a mean-field microkinetic model on RPBE//rev-vdW-DF2 (worse than guessing on published processes) predicts that thermal ALD of CoSi$_2$ on Si-terminated CoSi$_2$(111) using Co$_2$(CO)$_8$ and then SiH$_2$I$_2$ (doses: 10 Pa for 2 s then 100 Pa for 10 s, with 5 s purges) (remark: this model missed its lab check; growth from the precursor alone may be false; the model has no sink for the precursor's carbon, so any that stays limits growth; unlimited, CVD-like growth from an endless supply of gas, off the film's composition) has a net Co growth per cycle at 300 °C of 1.5 atoms/nm², a net Co growth per cycle at 400 °C of 15 atoms/nm² and a net Si growth per cycle at 400 °C of 0.015 atoms/nm². a mean-field microkinetic model on optB88-vdW//rev-vdW-DF2 (worse than guessing on published processes) gives Co deposition on an Co(0001) substrate by thermal ALD with sequential exposures to Co$_2$(CO)$_8$ and then (CH$_3$)$_3$CNH$_2$ (doses: 10 Pa for 2 s then 100 Pa for 10 s, with 5 s purges) (remark: this model missed its lab check; the model has no sink for the precursor's carbon, so any that stays limits growth; saturation is unsure, as dense layers rebuild the surface; unlimited, CVD-like growth from an endless supply of gas, with solid C favoured) a net Co growth per cycle at 100 °C of 80 atoms/nm², a net Co growth per cycle at 200 °C of 4700 atoms/nm², a net Co growth per cycle at 300 °C of 79000 atoms/nm² and a net Co growth per cycle at 400 °C of 140000 atoms/nm².